DFT results

According to LAK on r2SCAN geometries, a Zn atom (bonded to 4 O; 3.61 Å from the defect) at an O vacancy holding one H (charge -1; as H on metal; the missing O was bonded to 2 In and 1 Ga; nearest metals Ga at 1.7 Å, In at 1.9 Å, Ga at 3.3 Å, Zn at 3.6 Å and In at 3.7 Å) in amorphous InGaZnO4 of low density (4.75 g/cm³) (remark: such values missed their lab check; a learned potential made the glass; it may ionize in a larger cell; metals trap two of the electrons, and in HSE06 such forms are almost never as stable as charge +1) has a ⁶⁷Zn NQCC (C_Q) of 29.4 MHz.